Formula & Symmetry & System & Functional & Remark & CBM depth below vacuum [eV] \\
\hline
thortveitite-type In2Ge2O7 & C2/m & (110) surface, 15.9 Å film & HSE06@PBE & - & 5.62 \\
rhombohedral GeSb2Se2Te2 & R3m, rhombohedral & freestanding sheet, 1L & optB86b-vdW & doubtful & 5.04 \\